ωB97M-V/SMD//B3LYP-D4 gives the first transition state in the aqueous cleavage of the Ti-N bond of TiF3-NH2 (a cluster model of the oxidised surface of a nitride of Ti) by HF with H3O⁺ (3 further explicit waters, etchant at 1 mol/L, its parts already together, a path on which the metal first binds the new group; at this point: Ti-F forms and H transfer) a Ti-N Wiberg bond order (bond to the leaving group) of 0.48 and a Ti-F Wiberg bond order (forming bond) of 0.13.